HSE06+D3 predicts that CIF3 [Cmc21] has a maximum first-shell bond length around carbon of 1.335 Å.
r2SCAN gives ScHf2VC4 [#10] ((010) biaxial strain, ε = -4.5%) a maximum first-shell bond length around carbon of 2.295 Å and a strain perpendicular to the (010) plane of 2.575 %.
HSE06+D3 predicts that C5FeO5 [#15] (pressurized to 1 GPa) has a maximum first-shell bond length around carbon of 1.146 Å and a relative change in volume ΔV/V_0 of -8.150 %.
HSE06+D3 gives C2H6Se6 [#14] (uniaxially strained by -1.5% along [010]) a maximum first-shell bond length around carbon of 1.463 Å and an average transverse strain of 0.600 %.
HSE06+D3 gives C2HCl5 [#62] (pressurized to 0.5 GPa) a maximum first-shell bond length around carbon of 1.545 Å and a relative change in volume ΔV/V_0 of -6.846 %.
r2SCAN+D3(BJ) predicts that C8H7BrO2 [#2] has a maximum first-shell bond length around carbon of 1.465 Å.
r2SCAN+D3(BJ) gives C6H6N2O2Te [#2] (pressurized to 0.5 GPa) a maximum first-shell bond length around carbon of 1.463 Å and a relative change in volume ΔV/V_0 of -3.882 %.
r2SCAN+D3(BJ) predicts that C4HClN2S2 [#14] (pressurized to 1.5 GPa) has a maximum first-shell bond length around carbon of 1.442 Å and a relative change in volume ΔV/V_0 of -10.13 %.
HSE06+D3 predicts that C18H8N4O2 [#12] (pressurized to 1 GPa) has a maximum first-shell bond length around carbon of 1.477 Å and a relative change in volume ΔV/V_0 of -5.436 %.
r2SCAN+D3(BJ) predicts that C4H3N3 [Pc] has a maximum first-shell bond length around carbon of 1.406 Å.
r2SCAN+D3(BJ) predicts that C2N2O6S2 [#15] (pressurized to 3 GPa) has a maximum first-shell bond length around carbon of 1.295 Å and a relative change in volume ΔV/V_0 of -12.08 %.
r2SCAN+D3(BJ) predicts that C7H10O5 [#1] (pressurized to 4 GPa) has a maximum first-shell bond length around carbon of 1.491 Å.
r2SCAN gives Sn4Si7C [Pm] (+2% biaxial strain in the (010) plane) a maximum first-shell bond length around carbon of 1.942 Å and a strain perpendicular to the (010) plane of -1.155 %.
HSE06+D3 gives CBr2Se4 [#33] (uniaxially strained by -0.75% along [010]) a maximum first-shell bond length around carbon of 1.849 Å and an average transverse strain of 0.168 %.
r2SCAN gives Si4CSn3 [#8] (pressurized to 0.5 GPa) a maximum first-shell bond length around carbon of 2.206 Å and a relative change in volume ΔV/V_0 of -0.673 %.
r2SCAN+D3(BJ) predicts that C16F8I2 [#14] (pressurized to 4 GPa) has a maximum first-shell bond length around carbon of 1.408 Å and a relative change in volume ΔV/V_0 of -16.08 %.